Q: What does r2SCAN+rVV10 give for K3Y2CrSe6 (space group C2/m)?
A: The Cr–Se nearest-neighbor distance is 2.64 angstrom, the Y–Se nearest-neighbor distance is 2.86 angstrom and the K–Se nearest-neighbor distance is 3.20 angstrom.

Q: What does r²SCAN give for LaRhIn2 (space group Cmcm)?
A: The bulk resistivity times mean free path along the axis where the product is largest is 22.0 ×10⁻¹⁶ Ω m².

Q: What does r²SCAN give for Ca3NiCu (space group P21/m)?
A: The net magnetic moment μ is 0.00 μ_B/atom.

Task: estimate the r²SCAN result for Ca2Pd4GaSi3 (space group P-4m2).
Answer: imaginary part of the dielectric constant due to interband transitions at 3 eV 3.8 and imaginary part of the dielectric constant due to interband transitions at 5 eV 5.9

Task: estimate the r2SCAN shifted to the HSE06 gap result for LaBO3 (space group P-1).
Answer: refractive index at 589 nm for light polarized at 62° to b 1.75, index of refraction at 589 nm for light polarized 24° from the c-axis 1.83 and refractive index at 589 nm for light polarized at 33° to b 1.85

Task: estimate the r²SCAN result for Fe4GaSb12 (space group Im-3).
Answer: stiffness coefficient c11 165 GPa, stiffness coefficient c12 28.5 GPa and stiffness coefficient c44 41.0 GPa

Task: estimate the r²SCAN result for SrAlF5 (space group C2/c).
Answer: mean Sr Bader volume 16.7 Å3, mean Al Bader volume 3.1 Å3 and mean F Bader volume 16.2 Å3

Task: estimate the r2SCAN+rVV10 result for CsCuHfTe3 (space group P21/m).
Answer: mean Cs Bader volume 38.3 Å3, mean Cu Bader volume 15.3 Å3, mean Hf Bader volume 14.9 Å3 and mean Te Bader volume 41.5 Å3